Calculated properties

Formula; Space group; Theory; Remark; Electron band mass [m₀]
Ga6NP5; C222; DFT (PBEsol); doubtful; 0.12